Calculated properties

r²SCAN+rVV10 gives AgCuZnAlSe4 in I-4 a magnetic moment per atom of 0.00 Bohr magnetons per atom. r2SCAN predicts that BaThFe6Ir2Sb24 in R-3 (temperature: 300) has a four-phonon scattering fraction for heat-carrying modes at 300 K from the Boltzmann transport equation with r2SCAN of 9.0 %, a phonon MFP at 50% of cumulative κ$_L$ at 300 K from the Boltzmann transport equation with r2SCAN of 25.0 nm, an a-axis lattice thermal conductivity at 300 K (r2SCAN, phonon BTE) of 2.28 W/m·K and a b-axis lattice thermal conductivity at 300 K from the Boltzmann transport equation with r2SCAN of 2.28 W/m·K. r²SCAN+U, with HSE06's ε∞ predicts that iron(III) niobate in P2$_1$2$_1$2 has a low-frequency dielectric constant of 159.6. r2SCAN gives Cu2SCl in Pmn21 a magnetic moment per atom of 0.00 Bohr magnetons per atom.